Calculated properties

## TiNb3Co7Pt (R3m, No. 160)
PET-OMat-S (machine-learned potential) results
E_form: -0.24 eV per atom

## Y3Lu3Ta2O14 (C2, No. 5)
r²SCAN results
E_form: -3.73 eV per atom